SCAN gives trigonal Sn$_3$SiGe$_3$C [P3m1] (remark: doubtful: it includes the strain energy of another functional's geometry) an E$_{mix}$ (ref. Sn$_3$SiGe$_4$ and Sn$_3$SiC$_4$, both P3m1) of 256.7 meV/atom.